Within r2SCAN+rVV10, the band of the O-H stretch of weakly hydrogen-bonded OH bonded to Si (one mode per cell) at the reacting site after the step O-H* + SiH2I2 → O-SiH2I* + HI on α-cristobalite SiO2(101) with 4.9 single silanols per nm² (1.6 nm² cell) (remark: not checked against measurements; the product may have lower forms) is found to have an IR band intensity per simulation cell (electric field along the surface normal) of 130 km/mol.